First-principles data

Formula & Space group & System & Method & Remark & Result \\
\hline
amorphous 2:1:3 indium-gallium-zinc oxide & - & O atom (bonded to 2 In and 2 Zn; 3.06 Å from the defect) at an O vacancy with one H 3.6 Å away (charge -1; as H on metal; the missing O was bonded to 1 In, 2 Ga and 1 Zn; the metals nearest to the vacant site are Ga at 1.3 Å, In at 1.7 Å, Zn at 2.7 Å, Ga at 3.1 Å and Zn at 3.3 Å) & r²SCAN & such values missed their lab check; a learned potential made the glass; metals trap two of the electrons, and in HSE06 such forms are almost never as stable as charge +1; the sign means little, as η is near 1 & ¹⁷O NMR quadrupolar coupling parameter C_Q -1.99 MHz; quadrupolar asymmetry 0.93 \\
shorted capacitor with O-ended RuO$_2$(100) electrodes on both sides of monoclinic (P21/c) HfO$_2$ (001) & - & 8 cation planes thick, clamped to the polar phase's lattice, twofold axis a along the polar phase's long axis, rutile RuO2 strained to fit the film, single domain, at the narrower of its two interfaces & r2SCAN+rVV10 & not checked against measurements; an electrode reconstructed; an interface reacted; the film reconstructed here & 2D density of Hf(film)···Ru(electrode) close contacts 15.3 per nm²; minimum distance between Hf in the film and Ru in the electrode 2.78 Å; mean interfacial bond length between film Hf and electrode Ru 3.38 Å \\
the reaction iPr-dad* → CH3CH(CH3)NCHCHNC(CH3)CH3* + H* on Ni/Si-terminated NiSi(010) (axes b < a < c) & - & iPr-dad: 1,4-diisopropyl-1,4-diazabutadiene & RPBE//rev-vdW-DF2 & may include a sideways shift of the top layer, which this method favours & activation energy (E$_a$) relative to the adsorbed reactant state 0.98 eV; transition-state energy relative to the gas-phase reactant -0.29 eV \\
amorphous In-Zn oxide (In:Zn = 2:1) & - & O atom (bonded to 2 In and 2 Zn; 3.27 Å from the defect) at interstitial H (charge -1; as H on metal; nearest metals Zn at 1.7 Å, In at 2.0 Å, Zn at 2.5 Å, In at 3.1 Å and In at 3.3 Å) & r²SCAN & not checked against measurements; a learned potential made the glass; usually not the lowest form at this charge; includes a lasting rearrangement of the glass; without the cell's charged background, about 0.2 eV higher per unit of positive charge; with the core hole its sign may differ & initial-state O 1s core-level binding energy shift relative to the O average in the defect-free film 0.14 eV; initial-state O 1s core-level shift (CLS) from the same atom's binding energy in the pristine structure 0.14 eV \\
a-In-Zn-O (cation ratio In:Zn = 1:5) & - & O atom (bonded to 1 In and 3 Zn; 3.01 Å from the defect) at an O vacancy (charge +2; the missing O was bonded to 4 Zn; nearest metals Zn at 1.7 Å, Zn at 2.4 Å, Zn at 2.7 Å, Zn at 2.9 Å and In at 3.1 Å) & HSE06 on r2SCAN geometries & such values missed their lab check; a learned potential made the glass; includes a lasting rearrangement of the glass; the sign means little, as η is near 1 & ¹⁷O NMR quadrupolar coupling parameter C_Q -2.94 MHz \\
diffusion of Mg along the Cu(111)–β-Si$_3$N$_4$(0001) coincidence boundary & - & 9:1 surface unit cells, twist angle 0°, in-plane strain in Si$_3$N$_4$ of -0.3% and -0.3% & RPBE & the same calculation in r2SCAN missed its lab check; an idealized interface & substitutional magnesium energy relative to the most stable magnesium state there 0.00 eV; E(Mg_Cu + V_Cu pair) − E(most stable Mg state there) 0.31 eV \\
W2C & P-31m & Rh on W's site & r²SCAN & - & Bader charge on Rh -0.12 e; local magnetic moment on Rh 0 Bohr magnetons; relaxation volume -0.2 Å3; shortest Rh-C interatomic distance 2.06 Å \\
a-Ga-Zn-O (cation ratio Ga:Zn = 5:1) & - & Zn atom (bonded to 4 O; 2.81 Å from the defect) at an O vacancy (charge 0; the missing O was bonded to 3 Ga; nearest metals Ga at 1.6 Å, Ga at 1.7 Å, Ga at 2.1 Å, Zn at 2.8 Å and Ga at 3.0 Å) & LAK on r2SCAN geometries & such values missed their lab check; a learned potential made the glass & nuclear quadrupole coupling constant C_Q of ⁶⁷Zn 17.4 MHz \\
Pd(111) with 3.8 Cl per nm² on its terrace & - & etch step *PdCl + *Cl → PdCl2(g) (the Pd is an adatom, and takes Cl from the terrace), 1.05 nm² cell & r2SCAN+rVV10 & not checked against measurements; r2SCAN+rVV10's magnetism here may be an artefact; the open-shell product is less sure; the saddle may be that of another motion & max_(i<j) (E$_j$ − E$_i$) along the reaction path, including desorption 3.98 eV \\
free-standing (001) slab of antipolar orthorhombic (Pbca) ZrO$_2$ with 6 cation layers & - & Y in the cation layer nearest the surface, 2 Y-for-Zr substitution and 1 missing O per 53 Å² cell, nothing adsorbed, axes of the 10.1 × 5.3 × 5.1 Å cell & r2SCAN+rVV10 & this method missed its lab check; includes a lasting rearrangement of the host; the doped film is only metastable with the dopants in the middle; includes a rearrangement of a face with the dopants in the middle & Y seg. energy vs. mid-slab position (favourable when negative) -0.602 eV per Y \\
the second intermediate in the aqueous cleavage of the Si-N bond of Si(NH2)3-NH2 (a cluster model of silicon nitride) by H2F3⁻ & - & 3 further explicit waters, etchant at 1 mol/L, associative path; at this point: adduct & ωB97M-V/SMD//B3LYP-D4 & - & Wiberg bond index of the Si–N bond to the leaving group 0.73; central Si atomic charge (IAO) 1.77 e; net atomic charge of the leaving N from IAO population analysis -1.01 e; Wiberg index of the Si–F bond just formed 0.48 \\
Ga$_2$O$_3$ (amorphous) & - & Ga atom (bonded to 4 O; 3.37 Å from the defect) at an O vacancy (charge 0; the missing O was bonded to 3 Ga; nearest metals Ga at 1.4 Å, Ga at 1.7 Å, Ga at 2.5 Å, Ga at 3.3 Å and Ga at 3.4 Å) & r²SCAN & such values missed their lab check; a learned potential made the glass & ⁷¹Ga QCC (C_Q) 20.4 MHz; quadrupolar asymmetry 0.86 \\